Simulation summary

Within r2SCAN, BaP (C2/m) (remark: doubtful: the gap is so narrow that the bands may be crossed or inverted) is found to have a calculated lowest direct band-gap energy E<sub>dir</sub> of 0.141 eV.